DFT results

DFT-r2SCAN predicts that Ga2LaSr2N3 in I4/mmm, no. 139 has a magnetic moment per atom of 0.00 μB per atom. DFT-r2SCAN predicts that Li2TiF6 in P-31m has a magnetic moment per atom of 0.00 μB per atom. r2SCAN+rVV10 gives IrSeBr in Pmmn a magnetic moment per atom of 0.00 μB per atom. DFT-r2SCAN gives ScMgTe2 in P-3m1, no. 164 a magnetic moment per atom of 0.00 μB per atom. DFT-HSE06 gives SnKSbAs2 in R3m, no. 160 a magnetic moment per atom of 0.00 μB per atom. DFT-r2SCAN predicts that AgLaO2 in R-3m, no. 166 has a magnetic moment per atom of 0.00 μB per atom. r2SCAN+rVV10 predicts that Zn2In2S5 in R3m has a magnetic moment per atom of 0.00 μB per atom. DFT-PBEsol gives Li3Al3B4O12 in I-43d, no. 220 a magnetic moment per atom of 0.00 μB per atom. r2SCAN+rVV10 predicts that HgTl4Te3 in I4/mcm, no. 140 has a magnetic moment per atom of 0.00 μB per atom. r2SCAN+rVV10 gives RbGaF4 in Cmcm a magnetic moment per atom of 0.00 μB per atom. DFT-r2SCAN gives BiNa2SbS4 in P2/m, no. 10 a magnetic moment per atom of 0.00 μB per atom. DFT-r2SCAN gives Ag2Ra in P6/mmm, no. 191 a magnetic moment per atom of 0.00 μB per atom. r2SCAN+rVV10 gives Ag3LiTe4 in Pnma, no. 62 a magnetic moment per atom of 0.00 μB per atom. DFT-r2SCAN predicts that Y2Mo3Pb4 in Immm has a magnetic moment per atom of 0.00 μB per atom. r2SCAN+rVV10 predicts that Rb3GeOS2 in C2/m, no. 12 has a magnetic moment per atom of 0.00 μB per atom. r2SCAN+U+rVV10 gives MnHgCl4 in R-3m, no. 166 (remark: the magnetic order is undecided) a magnetic moment per atom of 0.83 μB per atom.